DFT results

Q: What does HSE06 hybrid DFT give for Sc2IrCo in Fm-3m?
A: The net magnetization is 0.10 μB/atom.

Q: What does r2SCAN meta-GGA give for Sr2Cu2AlGaN2 in P21/m (2 + 2 superlattice)?
A: The average Ga nearest-neighbor distance is 1.830 angstrom and the average Al nearest-neighbor distance is 1.782 angstrom.

Task: estimate the r2SCAN meta-GGA result for Lu2SbBi in R-3m.
Answer: cell length a 4.338 angstrom, cell length c 21.28 angstrom, calculated density 9.779 g/cc, nearest-neighbor distance averaged over all atoms 3.057 angstrom and average distance from Bi to its 6 nearest neighbors 3.092 angstrom

Task: estimate the rev-vdW-DF2 result for Sn2SeS in P-1 (4 + 4 superlattice).
Answer: hole eff. mass (directional harmonic avg.) 0.124 m_0